Calculated properties

Compound & Space group & Method & V/N [Å3/atom] \\
\hline
SrSiP$_{2}$ & I$\bar{4}$2d, No. 122 & r²SCAN+rVV10 & 22.7 \\